Simulation summary

At the r²SCAN+rVV10 level, tetragonal zinc tin arsenide (110)/monoclinic bismuth diselenide (100) shows an ideal work of separation of 0.932 J/m^2, a smallest cross-interface atomic separation of 2.44 Å and a potential step due to the interface dipole of -0.654 eV.
According to r²SCAN+rVV10, P6/mmm ScB2(0001) on P63/mmc ZrNi3(0001), fit 2 has an ideal work of separation of 5.63 J/m^2, a smallest cross-interface atomic separation of 2.12 Å and a ΔΦ (ScB2 relative to ZrNi3) of 1.20 eV.
According to r²SCAN+rVV10, I4/mmm Gd2BiO2(103) on Cmc21 MoP2(021) has an ideal work of separation of 1.56 J/m^2, a smallest cross-interface atomic separation of 2.14 Å and a ΔΦ (Gd2BiO2 relative to MoP2) of -0.789 eV.
According to r²SCAN+rVV10, orthorhombic dicalcium silicate (100)/monoclinic lanthanum oxyorthosilicate (100) has an ideal work of separation of 1.16 J/m^2, a smallest cross-interface atomic separation of 2.30 Å and a potential step due to the interface dipole of -0.333 eV.
At the r²SCAN+rVV10 level, Pm-3m BaMoO3(100) on P21/c La2SiO5(10-1) (remark: this method failed a lab check: work of separation) shows an ideal work of separation of 1.40 J/m^2.
At the r²SCAN+rVV10 level, tetragonal tin dioxide (100)/cubic calcium oxide (100) shows an ideal work of separation of 0.524 J/m^2, a smallest cross-interface atomic separation of 2.60 Å and a potential step due to the interface dipole of 1.56 eV.
According to r²SCAN+rVV10, cubic barium telluride (100)/hexagonal cadmium selenide (10-10) has an ideal work of separation of 0.443 J/m^2, a smallest cross-interface atomic separation of 2.84 Å and a potential step due to the interface dipole of -1.14 eV.
According to r²SCAN+rVV10, F-43m NiMnSb(110) on Fm-3m RbH(100), fit 3 (remark: this method failed a lab check: work of separation) has an ideal work of separation of 0.713 J/m^2.